Computed values

r2SCAN predicts that NaUTeO₆ in No. 8 (no spin) has an atomic volume of 18.1 Å³ per atom.
r2SCAN gives BaSr(TeO₃)₂ in No. 1 a density ρ of 5.15 g/cm³, a decomposition energy (negative if stable) of 55 meV per atom and an energy of cohesion of 4.59 eV/atom.